RPBE run on C diffusion along the Σ19 (116)[1-10] symmetric tilt grain boundary in bcc Mo (remark: the same calculation in r2SCAN missed its lab check) finished: E_m(C_i) along [1-10] = 0.95 eV, E_m(C_i) along [33-1] = 3.11 eV
DD-PBE0 on HSE06 geometries run on cubic BN (boron nitride) [F-43m], vacancy–O complex (V_B–O_N), charge +1, spin 3/2, about C3v symmetry, nucleus: N with 3 B at 1.53 Å, with the most spin, mean of 3 alike (remark: a state with opposed spins is lower; not HSE06's ground state) finished: a_iso(¹⁴N) = 13.2 MHz, nitrogen-14 anisotropic hyperfine parameter (A∥ − a)/2 = 13.0 MHz, ¹⁴N nuclear quadrupole coupling constant = 3.43 MHz, Voronoi spin population of the atom = 0.752 electrons
binary-encounter-Bethe (BEB) theory on G0W0 levels//ωB97X-D3(BJ) run on gaseous NF2, name: nitrogen difluoride (remark: not checked against measurements) finished: k_iz (Maxwellian, T_e = 2 eV) = 1.3e-17 m³/s, k_iz (Maxwellian, T_e = 3 eV) = 1.8e-16 m³/s, k_iz (Maxwellian, T_e = 5 eV) = 2e-15 m³/s, k_iz (Maxwellian, T_e = 10 eV) = 1.6e-14 m³/s
DFT (PBEsol) run on Ag [Fm-3m], In on Ag's site at the 1/2⟨110⟩ edge dislocation, Burgers vector 1/2⟨110⟩, line along ⟨112⟩, glide plane (111), one defect per 9.9 Å of line finished: d_NN(In) in the bulk = 2.89 angstrom, Löwdin atomic charge on In (bulk) = -1.28 e
BEEF-vdW on rev-vdW-DF2 geometries run on bare (001) surface of the monoclinic polymorph of ZrO2, ordered monolayer of the amine C8H19N (R-NH2 → RNH2*, R = octyl) (remark: not checked against measurements; the surface may rebuild to a lower form; a small difference, which magnifies errors; at one density or more, includes a rearrangement of the surface) finished: reaction energy per additional molecule as coverage goes from 2.48 to 3.73 nm⁻² (negative if favourable) = -1.3 eV
G0W0@ωB97X-D3(BJ)//ωB97X-D3(BJ) run on gaseous ZnH(NEt2), name: (diethylamido)hydridozinc (remark: not checked against measurements) finished: E_B of occupied level 8 (numbered from the HOMO, degenerate levels grouped) = 14.6 eV, E_B of occupied level 9 (numbered from the HOMO, degenerate levels grouped) = 15.3 eV, E_B of occupied level 10 (numbered from the HOMO, degenerate levels grouped) = 15.6 eV, E_B of occupied level 11 (numbered from the HOMO, degenerate levels grouped) = 15.9 eV, E_B of occupied level 12 (numbered from the HOMO, degenerate levels grouped) = 16.8 eV, E_B of occupied level 13 (numbered from the HOMO, degenerate levels grouped) = 16.9 eV
r2SCAN meta-GGA run on hexagonal VN (vanadium mononitride) [P-6m2], vacancy-mediated migration of Be, on N's site, paired with a vacancy of N (remark: this method missed its lab check; a structure wasn't relaxed in its final electronic state) finished: Q at fixed vacancy concentration = 2.01 eV
HSE06 hybrid DFT run on AlN (aluminium nitride), Sc–B complex (Sc_Al–B_Al), charge +1, spin 1/2, about Cs symmetry, nucleus: Al with 4 N at 1.88 to 1.90 Å, 4.61 Å from the atom with the most spin, mean of 2 alike finished: quadrupole coupling constant C_Q(²⁷Al) = -1.59 MHz, asymmetry parameter η = 0.69, Voronoi spin population of the atom = 0.004 electrons, p-projected spin magnetization within the atom's PAW sphere = 0.002 electrons, N_d↑ − N_d↓ in the atom's PAW sphere = 0.001 electrons
HSE06 hybrid DFT run on an O vacancy with added 2 H near the interface of amorphous HfO2 on amorphous Al2O3, 0.1 Å into the amorphous Al2O3 from interface 1 (remark: one site in one model; shallow levels aren't counted; the passivant doesn't stay bonded at the defect; the defect moves or rebonds away from this site; a nearby site is lower; a lower state of another sort isn't counted; its depth differs with its charge) finished: equilibrium trap charge state with E_F at E_v of a-HfO2 = 4 e, q(E_F = E_CBM), a-HfO2 = 0.00 e
PBEsol on r²SCAN geometries run on hexagonal NbN [P-6m2, No. 187], silver-for-nitrogen substitution (remark: not checked against measurements) finished: defect formation energy of dissolved Ag, chemical potentials set by bulk Ag and N2 = 11.46 eV
PBE0-D3(BJ) on r²SCAN+rVV10 geometries run on low-density amorphous SiO2, reaction Si-O + H2 → Si-H + H-O of one molecule with one Si-O bond, at one 1.62 Å bond picked as typical, with the attacked Si bonded to 4 O, and the leaving O to 2 Si at an angle of 129° to the bond (remark: barely checked against measurements; the glass is a bond-switching model; probably about 0.2 eV too low, to judge by coupled cluster on molecules) finished: ΔE‡ (relative to the separated gas molecule and glass) = 2.48 eV, activation barrier ΔE‡ referenced to the molecule's most stable precursor state at the bond = 2.60 eV
transition-state theory on PBE0-D3(BJ) run on the gas-phase reaction Rh(Me-amd)(CO)2 + NH3 → Rh(NH2)(CO)2 + HMe-amd, Me-amd: N,N'-dimethylacetamidinato (remark: not checked against measurements; the saddle lies below the separated products; the reactants first form a complex; the barrier from the reactants' complex may be much higher) finished: lg(k′/s⁻¹) at 300 °C and 100 Pa coreactant partial pressure, pseudo-first-order = -2.6, lg(k′/s⁻¹) at 400 °C and 100 Pa coreactant partial pressure, pseudo-first-order = -0.8